{"compound": "Be2 Ge1 P4 Si1", "space_group": "I-4, No. 82", "method": "GGA-PBEsol", "electron effective mass [m_e]": 0.32}
{"compound": "N4 O1 Sr8", "space_group": "F-43m, No. 216", "method": "HSE", "electron effective mass [m_e]": 0.78}
{"compound": "Na4C4PN3", "space_group": "Fmm2", "method": "optB88-vdW", "electron effective mass [m_e]": 1.56}
{"compound": "Mg4TeS3", "space_group": "Amm2", "method": "r²SCAN", "electron effective mass [m_e]": 0.28}